compound & space group & method & remark & formation energy per atom [eV/atom] & lab value \\
\hline
ordered ZrNBr$_{0.25}$Cl$_{0.25}$I$_{0.5}$ & Ama2 & r2SCAN+D3(BJ) & - & -1.94 & - \\
CaNiPd & Imma & DFT-HSE06 & doubtful: it includes the strain energy of another functional's geometry & -0.43 & - \\
B$_{4}$InNP$_{4}$ & R3m & SCAN+rVV10 & doubtful: the cell isn't fully relaxed & -0.18 & - \\
CZr$_{2}$ & Pnma & GAM & - & -0.21 & - \\
FePd$_{3}$Pt$_{3}$ & Cm & DFT-HSE06 & doubtful: it includes the strain energy of another functional's geometry & -0.23 & - \\
AsPb & P6$_{3}$/mmc & vdW-DF-cx & doubtful: it includes the strain energy of another functional's geometry & 0.09 & - \\
NbRb$_{3}$Se$_{2}$Te$_{2}$ & Fmm2 & DFT-PBEsol & - & -0.91 & - \\
AlAs$_{4}$In$_{2}$Y & I4/mmm & SCAN+rVV10 & doubtful: it includes the strain energy of another functional's geometry & -0.46 & - \\
ordered Ga$_{0.5}$Al$_{0.5}$P$_{0.75}$Sb$_{0.25}$ & R3m & DFT-HSE06 & doubtful: it includes the strain energy of another functional's geometry & -0.45 & - \\
MoO$_{4}$Zn & I4$_{1}$/a & WC & doubtful: it includes the strain energy of another functional's geometry & -1.74 & MoO4Zn (P-1): formation enthalpy -1139.7 kJ/mol \\
GaIn3P2Sb2 & Amm2 & PET-OMAD-S (machine-learned potential) & - & -0.11 & - \\
PdSe$_{2}$Sn$_{6}$ & P-62m & DFT-HSE06 & - & -0.05 & - \\